Calculated properties

ωB97M-V//ωB97X-D3(BJ) gives the gas-phase dissociative ionization e⁻ + Ta(NtBu)(NEt2)2 → Ta(NEt2)2⁺ (rearranged) + NtBu + 2 e⁻ (remark: not checked against measurements; a ground state's spin is unsure; spin-contaminated) a thermochemical threshold at 0 K of 11.36 eV.